Calculated properties

* amorphous SiO2 with 2.1 OSiMe3 and 2.1 OH per nm², etch step (*O)3Si(OSi(CH3)3) + HCl(g) → (*O)3SiCl + Si(CH3)3(OH)(g) (HCl replacing OSi(CH3)3), at the Si that starts bonded to O at 1.59, O at 1.61, O at 1.65 and O at 1.65 Å, whose 1.59 Å bond breaks, 1.45 nm² cell: RPBE//r2SCAN+rVV10 (remark: r2SCAN+rVV10 missed its lab check on barriers; a higher saddle may lie on the way; one patch of a glass that a learned potential made; one site of one small amorphous model; the saddle covers only a later part of the step) activation barrier relative to the adsorbed reactants 1.88 eV, transition state energy E<sub>TS</sub> referenced to the free reactants 1.73 eV